Simulation summary

[PBEsol+DMFT] trigonal NiIn15Se16 [P3m1, no. 156]: largest persistent d-electron local moment in the paramagnet = 0.721 μB, largest instantaneous d-shell moment m_inst = 1.057 μB
[PET-OMat-S (machine-learned potential)] tetragonal Ni5ZrAs [P4/mmm, no. 123], neutral Ni(Zr), vs. pure elements, 28 atoms/cell: defect formation enthalpy ΔHf = 2.25 eV